First-principles data

- heterobilayer of monolayer H-MoTe₂ over a polar monolayer of CuGaP₂Se₆, √3×√3 on 1×1 cells, rotated by 30°, the polar layer strained to fit, the polar layer's dipole away from H-MoTe2, which lies on its side without the Cu: HSE06-D3(BJ) on r2SCAN+rVV10 geometries (remark: not checked against measurements; the polarity is only the starting one, as the polar layer doesn't keep both) electrostatic potential difference (top vacuum minus bottom vacuum) -0.047 V